Calculated properties

At the HSE06 on r²SCAN+rVV10 geometries level, a free-standing (010) film of 6 cation layers cut from monoclinic (P21/c) HfO2 (at +3% biaxial strain, bare) (remark: not checked against measurements; the k-mesh can miss a band edge) shows an EA (bulk band edge, mean of both faces) of 3.22 eV.
According to r²SCAN+rVV10, an isolated TiO2(100) slab of 3 cation layers cleaved from bulk anatase (I41/amd) (bare) (remark: not checked against measurements; it may have no barrier to the lower form; only metastable; the k-mesh can miss a band edge) has an EA (bulk band edge, mean of both faces) of 4.52 eV.
According to r²SCAN+rVV10, a slab model of the tetragonal Hf0.5Zr0.5O2 (101) surface (P42/nmc, free-standing, 5 cation layers) (indexed on a 3.6 × 3.6 × 5.2 Å cell, Hf and Zr in alternate planes, at +1.5% biaxial strain, bare) (remark: not checked against measurements; it may have no barrier to the lower form; only metastable; the k-mesh can miss a band edge) has an electron affinity E_vac − E_C (bulk E_C, surface with positive bound polarization charge) of 2.74 eV and an electron affinity of the P− face measured from the bulk E_C of 2.81 eV.
At the one-shot HSE06 on r²SCAN+rVV10 orbitals and geometries level, an isolated slab with 5 metal-atom layers built from bulk P21/c ZrO2 in the (111) orientation (with 2 × (O replaced by 2 F) on each face per 49 Å² cell) (remark: not checked against measurements; the k-mesh can miss a band edge) shows an EA (bulk band edge, mean of both faces) of 3.88 eV.
According to one-shot HSE06 on r²SCAN+rVV10 orbitals and geometries, a free-standing (0001) film of 7 cation layers cut from wurtzite (P63mc) AlN (2×2 cell, with 3 × (OH⁻ added on the positive face and H⁺ added on the negative face) per 33 Å² cell) (remark: not checked against measurements; sensitive to the arrangement of H; the k-mesh can miss a band edge) has an electron affinity E_vac − E_C (bulk E_C, surface with positive bound polarization charge) of 0.97 eV and an electron affinity of the P− face measured from the bulk E_C of -0.91 eV.